Within ωB97M-V//r2SCAN+rVV10, the reaction Zr* + 4 F* + 4 SiI4(g) → Zr vacancy + ZrI4(g) + 4 SiFI3(g) at a top Zr atom (originally bonded to 6 F) on amorphous-phase ZrF4 (A = 1.39 nm² per surface cell) (remark: r2SCAN+rVV10 missed its lab check on which materials etch; one site of one small amorphous model) is found to have an overall reaction energy per removed atom of 2.06 eV.

A Cl atom (in Cl3Si; bonded to Si, and to Mg of the surface; Cl-Si 2.07 Å, Cl-surface Mg 2.68 Å) of the adsorbed product of the step Si2Cl6 → SiCl3* + SiCl3* (SiCl3 = trichlorosilyl) on bare MgO(100) (coverage 0.71 per nm²) was studied in HSE06 ΔSCF on r2SCAN+rVV10 geometries (remark: its lab check passed, but had no case like this; the product may have lower forms), where its Cl 2p3/2 core ionization energy (relative to the vacuum level of the surface with no adsorbate, calibrated using one experimental peak) equals 204.92 eV.

a single Al adatom on 1L-WS2 was studied in transition-state theory on rev-vdW-DF2 with r2SCAN+rVV10's prefactor (remark: the same calculation in r2SCAN+rVV10 missed its lab check on barriers; only a scale, as the barrier is under 3 kT), where its Γ_hop per path in the easiest direction at 400 °C equals 2.4e+11 s⁻¹.

Within r2SCAN+rVV10//rev-vdW-DF2, the reaction Ni(iPr-amd)2* → Ni(CH3CH(CH3)NC(CH2)NCH(CH3)CH3)(iPr-amd)* + H* on Ni/Si-terminated NiSi(111) precovered with 7.8 Ni per nm² (1.54 nm² cell, iPr-amd: N,N'-diisopropylacetamidinate) (remark: the same calculation in rev-vdW-DF2 missed its lab check on clean surfaces' barriers; the surface itself rearranges; close to its periodic image, so may depend on the cell's size) is found to have a barrier height from the adsorbed reactant to the transition state of 0.71 eV and an E_TS − E(gas-phase reactant) of -3.85 eV.